Formula, Symmetry, Case, Functional, Remark, Result
reaction of Ta(CH3)3Cl2 with HCOOH to form Ta(HCOO)(CH3)2Cl2 and CH4 in the gas phase, -, -, transition-state theory with Eckart tunneling on ωB97M-V//ωB97X-D3(BJ), this method missed its lab check on rates, log10 k_HPL at 100 °C (k in cm³/molecule/s) -17.1; log10 k_HPL at 200 °C (k in cm³/molecule/s) -16.8; log10 k_HPL at 300 °C (k in cm³/molecule/s) -16.5; log10 k_HPL at 400 °C (k in cm³/molecule/s) -16.3
interstitial Ir in a-C:H (36 at.% H), -, "charge +1 e, most stable site in each amorphous cell, cell-averaged", r²SCAN, this method missed its lab check; the glass is a bond-switching model; charge or spin leaves the guest in some cells, minimum interatomic distance to Ir 1.80 Å
amorphous Ga-Zn-O with Ga:Zn = 1:2, -, "O atom (bonded to 1 Ga and 2 Zn at 1.84 to 2.12 Å), undefected host, quenched structure no. 4", HSE06 on r²SCAN geometries, such values missed their lab check; a learned potential made the glass, electric quadrupole coupling constant C_Q of the O-17 nucleus 3.32 MHz
regular Si atom (as a self-trapping site) near the interface of HfO2/SiO2 on Si(001), -, "2.5 Å into the amorphous SiO2 from interface 4, the lower (001) face of Si against SiO2, at a site bonded to 4 O, Fermi level at the VBM of Si", r²SCAN, one site in one model; not checked against measurements, "E_form in charge state q = 0, referenced to the as-built neutral configuration 0.00 eV"
oxygen vacancy (V_O) in amorphous indium gallium zinc oxide with In:Ga:Zn = 2:3:1, -, "32 sampled electron trap sites, E_F at the CBM", r²SCAN, a learned potential made the glass; not checked against measurements, percentage of sites whose stable charge state is 0 19 %
amorphous In-Ga-O with In:Ga = 1:1, -, "O atom (bonded to 3 In and 1 Ga; 3.80 Å from the defect) at two interstitial H from a split H2 (charge 0; as one H on metal and a hydroxyl; the metals nearest to either H are In at 1.8 Å, Ga at 2.3 Å, In at 2.7 Å, In at 2.7 Å and In at 2.8 Å)", r²SCAN, not checked against measurements; a learned potential made the glass; with the core hole its sign may differ, initial-state O 1s binding energy relative to the average for oxygen in the defect-free film 0.29 eV; initial-state O 1s core-level binding energy shift relative to the same atom in the defect-free structure 0.01 eV
gas-phase dissociation NbO(OH)(OiPr)2⁻ → Nb(OH)(OiPr)2⁻ + O, -, -, ωB97M-V//ωB97X-D3(BJ), not checked against measurements, ΔE of dissociation at 0 K 7.51 eV
oxygen vacancy near the HfO2/GaAs(110) interface, -, "0.0 Å into the GaAs from interface 1, the upper (110) face of GaAs against HfO2, site bonded to 1 Ga + 1 Hf", HSE06, one site in one model; a metastable level; this method missed its lab check, "(+2/+1) charge transition level above the VBM of GaAs 0.04 eV; trap level (+2/+1) below E_C of GaAs 1.21 eV; defect level (+2/+1) above E_V of a-HfO2 3.53 eV; trap depth below the conduction band of amorphous HfO2, +2/+1 transition 2.02 eV; (0/-1) charge transition level above the VBM of GaAs 1.24 eV; trap level (0/-1) below E_C of GaAs 0.01 eV"
B1 BaO with 1 substitutional Ca on the Ba sublattice per 16-formula-unit supercell, -, "R3m, stress-free, axes a_pc ≤ b_pc ≤ c_pc", PBEsol on r²SCAN+rVV10 geometries, not checked against measurements, site-averaged aa component of the Ba Born effective charge tensor 2.76 e; average Z*_bb(Ba) 2.76 e; site-averaged BEC of Ba along c 2.76 e; site-averaged aa component of the Ca Born effective charge tensor 2.34 e; average Z*_bb(Ca) 2.34 e; site-averaged BEC of Ca along c 2.34 e
"TiN(111), with a full layer of NH in the places of the next N", -, "reaction N-Ti(NEtMe)3* + NH3 → N-Ti(NH2)(NEtMe)2* + HNEtMe (co-reactant's ligand exchange; following N-H* + Ti(NEtMe)4 → N-Ti(NEtMe)3* + HNEtMe; the grafted Ti is bonded to one N of the surface), surface supercell of 0.93 nm²", r²SCAN+rVV10, not checked against measurements, "adsorption energy prior to reaction, negative for binding -0.36 eV; reaction energy ΔE, separated reactants → separated products 0.14 eV; E(adsorbed products) − E(separated reactants), before desorption -0.33 eV; energy of desorption of the gaseous product 0.47 eV"
amorphous indium gallium zinc oxide with an atomic ratio of In:Ga:Zn = 1:4:1, -, "O atom (neighbours Ga at 1.84 Å (which has 4 O), Zn at 1.99 Å (4 O), In at 2.11 Å (6 O); 2.58 Å from the defect) at an O vacancy (charge 0; the missing O was bonded to 2 Ga and 1 Zn; nearest metals Ga at 1.5 Å, Ga at 1.6 Å, Zn at 2.2 Å, Zn at 3.6 Å and Zn at 3.6 Å), broadening of 1 eV, energy axis shifted so the ZnO peak matches experiment", r²SCAN with half a core hole, such values missed their lab check; a learned potential made the glass, "photon energy at which the O K-edge absorption cross section first reaches 0.25 Mb 531.85 eV; E_centroid (O K-edge XAS, 528–548 eV) 538.81 eV; energy of the 1st of 3 peaks in the oxygen K-edge X-ray absorption spectrum 533.9 eV; energy of the 2nd of 3 maxima in the oxygen K-edge X-ray absorption spectrum 536.1 eV; position of the 3rd of 3 oxygen K-edge X-ray absorption peaks 543.7 eV"
monoclinic hafnium oxide, #14, "In_Hf-C_O pair, charge 0, spin 1/2, on the O site with 3 Hf at a mean 2.08 Å, about C1 symmetry, nucleus: O with 3 Hf at 2.05 to 2.10 Å, 2.82 Å from the atom with the most spin", PBEsol on HSE06 geometries, -, isotropic hyperfine interaction with the oxygen-17 nucleus -7.14 MHz; anisotropic ¹⁷O hyperfine coupling constant b (A∥ = a + 2b) -3.80 MHz; ¹⁷O quadrupole coupling constant -0.65 MHz; net spin within the atom's Voronoi cell 0.025 electrons
beta-silicon nitride, #176, "C_N center, 2c site of nitrogen (threefold axis), +1 charge state, off-site relaxed C, no scattering by free carriers, 1·10²⁰ defects per cm³, direction average", PBEsol (partly with r²SCAN force constants) + T-matrix and Boltzmann transport, the same calculation in r2SCAN missed its lab check on dopants that give free carriers; the defect's scattering is probably a little low; this method makes the pure crystal's conductivity far too high, κ_lat at 300 K with the defect modeled as a pure force-constant perturbation 112 W m-1 K-1
gas-phase dissociative ionization e⁻ + NiH(dmamp) → Ni(dmamp)⁺ + H + 2 e⁻, -, dmamp: 1-dimethylamino-2-methyl-2-propoxo, ωB97M-V//ωB97X-D3(BJ), not checked against measurements, "E_th (thermochemical, 0 K) 9.19 eV"
bare (110)-oriented molybdenum surface, -, "ordered monolayer of the carboxylic acid C11H5F17O2 (R-COOH → RCOO* + ½ H2, R = 1H,1H,2H,2H-perfluorodecyl), areal density 2.86 nm⁻², 1-molecule supercell", optB88-vdW on rev-vdW-DF2 geometries, "this kind of calculation missed its lab check; such changes were mostly too negative; noisy by about 0.05 eV; a carboxylate has bent over, and binds through its carbon too", change in work function after coating (Δφ) 0.24 eV
amorphous indium gallium zinc oxide with an atomic ratio of In:Ga:Zn = 4:1:1, -, "O atom (bonded to 2 In and 1 Ga; 3.21 Å from the defect) at an O vacancy (charge 0; the missing O was bonded to 4 In; nearest metals In at 2.0 Å, In at 2.1 Å, In at 2.5 Å, In at 2.7 Å and Ga at 3.4 Å)", HSE06 on r²SCAN geometries, such values missed their lab check; a learned potential made the glass, electric quadrupole coupling constant C_Q of the O-17 nucleus 5.51 MHz